Simulation summary

* trigonal CoPtNi in P3m1: PBE (remark: doubtful: it includes the strain energy of another functional's geometry) energy of formation 0.0 eV per atom